formula; system; theory; remark; d_min(Ru–Al) [Å]; largest bond length d(Ru–Al) [Å]; smallest bonded Ru–Ru distance [Å]; max. Ru-Ru bond distance [Å]; shortest Ru–Cl_ads bond distance [Å]; d_max(Ru–Cl_ads) [Å]
bare RuAl(110) surface; "surface Ru atom (bonded to 6 Al and 4 Ru, and to 2 Cl of the adsorbate; 0.2 Å above the adsorbate-free surface's top heavy atom) beside reacted MoCl5 (split into Cl4Mo (on Al and Ru) and Cl (on Al and Ru)), coverage = 1.00/nm2"; r²SCAN+rVV10; other products may be lower; 2.58; 2.70; 2.92; 3.08; 2.50; 2.77